Computed values

Compound, Symmetry, Case, lab value, Theory, Result
rhombohedral indium(III) fluoride, #167, (0001) in-plane biaxial strain of -0.75%, "unstrained InF3 (R-3c): refractive index 1.453 (at 589 nm, only one index listed)", PBEsol, "lowest Γ-point phonon frequency excluding acoustic modes (imaginary reported as negative) 111.5 cm-1; orientationally averaged electronic relative permittivity εr,∞ 2.357; zero-frequency electronic refractive index (directional average) 1.535; Δn (ne − no) 0.019"
trigonal Co₃MoSi₅, #156, -, -, OFR2, DOS near EF (about ±0.2 eV) 0.227 states/eV per atom
rhombohedral Pb₂K₂AsP, #160, -, -, HSE06, volume per atom 32.7 Å^3/atom
orthorhombic Ag₂Se₃, #71, -, -, AM05, DOS near EF (about ±0.2 eV) 0.406 states/eV per atom